First-principles data

We ran transition-state theory on rev-vdW-DF2//r2SCAN+rVV10 (no better than guessing on published processes) on the initial uptake of tricarbonyl(trimethylenemethane)ruthenium after the inhibitor 1,2,4-triazole (100 Pa; a full layer wherever it stays) on bare TiN(100) vs. a-SiO2, σ(OH) = 4.1 nm⁻² (gas-phase precursor at a pressure of 10 Pa) (remark: this method missed its lab check on sticking probabilities; first steps on ideal surfaces, not a film's selectivity; one patch of a glass that a learned potential made; the reference surface relaxed to a lower form; the slab has a lower form; this approach missed its lab check on selectivity; uptake on TiN(100) may be too low) and found that its decades of uptake selectivity, TiN(100) over SiO2, at 150 °C is -6.2.